CdZn4Te5 [P3m1]
functional: the study of doping limits (r2SCAN+rVV10, against HSE06's band edges)
E_C − E_F at the n-type doping limit: 0.45 eV

rhombohedral MgCdTe₂ [#160]
functional: the study of doping limits (r2SCAN, against HSE06's band edges)
E_C − E_F at the n-type doping limit: -0.16 eV
VBM-referenced Fermi energy at the hole-doping limit: 0.03 eV

orthorhombic Mg₂VN₃ [#36]
functional: the study of doping limits (r2SCAN, against HSE06's band edges)
E_C − E_F at the n-type doping limit: -0.38 eV
VBM-referenced Fermi energy at the hole-doping limit: 1.02 eV
max(n-type doping limit below CBM, p-type doping limit above VBM): 1.02 eV

orthorhombic stannous sulfide [#62]
functional: the study of doping limits (r2SCAN+rVV10, against HSE06's band edges)
E_C − E_F at the n-type doping limit: 0.08 eV
VBM-referenced Fermi energy at the hole-doping limit: -0.44 eV
max(n-type doping limit below CBM, p-type doping limit above VBM): 0.08 eV

monoclinic thulium(III) carbodiimide [#12]
functional: the study of doping limits (r2SCAN+rVV10, against HSE06's band edges)
E_C − E_F at the n-type doping limit: -0.09 eV
VBM-referenced Fermi energy at the hole-doping limit: 0.87 eV
max(n-type doping limit below CBM, p-type doping limit above VBM): 0.87 eV

monoclinic Ca₂Ti₃O₈ [#12]
functional: the study of doping limits (r2SCAN, against HSE06's band edges)
E_C − E_F at the n-type doping limit: -0.32 eV
VBM-referenced Fermi energy at the hole-doping limit: 1.75 eV
min(n-type doping limit below CBM, p-type doping limit above VBM): -0.32 eV

CdGa2SnP4 [I-42m]
functional: the study of doping limits (r2SCAN, against HSE06's band edges)
E_C − E_F at the n-type doping limit: 0.41 eV
VBM-referenced Fermi energy at the hole-doping limit: 0.46 eV

orthorhombic CsDyZnTe₃ [#63]
functional: the study of doping limits (r2SCAN+rVV10, against HSE06's band edges)
E_C − E_F at the n-type doping limit: 0.33 eV
VBM-referenced Fermi energy at the hole-doping limit: -0.43 eV
max(n-type doping limit below CBM, p-type doping limit above VBM): 0.33 eV

tetragonal Al₂AsP [#115]
functional: the study of doping limits (r2SCAN, against HSE06's band edges)
E_C − E_F at the n-type doping limit: -1.01 eV
VBM-referenced Fermi energy at the hole-doping limit: -0.23 eV

Cs2PdC2 [P-3m1]
functional: the study of doping limits (r2SCAN, against HSE06's band edges)
E_C − E_F at the n-type doping limit: -0.10 eV
VBM-referenced Fermi energy at the hole-doping limit: 0.92 eV

monoclinic AgAuTeSe₃ [#11]
functional: the study of doping limits (r2SCAN+rVV10, against HSE06's band edges)
E_C − E_F at the n-type doping limit: -0.37 eV

tetragonal AgIn₅Se₄S₄ [#111]
functional: the study of doping limits (r2SCAN+rVV10, against HSE06's band edges)
E_C − E_F at the n-type doping limit: -0.191 eV
VBM-referenced Fermi energy at the hole-doping limit: 0.33 eV